CsHgAsS3 [P21/c] by r2SCAN+rVV10 -> Vzz(Hg) 26.2 ×10²¹ V/m², Hg-site field-gradient asymmetry parameter 0.75
Ni8Ir2Ga [C2/m] by r²SCAN -> Vzz(Ir) 3.15 ×10²¹ V/m², Ir-site field-gradient asymmetry parameter 0.64, Ir quadrupolar coupling constant CQ (absolute value) 62.1 MHz, Ir NQR frequency ν_NQR (highest line) 33.1 MHz